Simulation summary

r²SCAN run on Ac6IrO12 in R-3, temperature: 300 finished: four-phonon contribution to the total scattering rate of heat-carrying phonons at 300 K (BTE, r2SCAN) = 4.7 %, Λ_50 at 300 K (phonon BTE, r2SCAN) = 43.0 nm
r2SCAN+rVV10 run on Ni2InSbO6 in R3, temperature: 300 finished: four-phonon contribution to the total scattering rate of heat-carrying phonons at 300 K (BTE, r2SCAN) = 3.0 %, Λ_50 at 300 K (phonon BTE, r2SCAN) = 106.0 nm